crystal	space group	theory	remark	harmonic mean of the directional hole effective masses [mₑ]
Sr4GeS5	I4/m, #87	r2SCAN meta-GGA	doubtful	0.550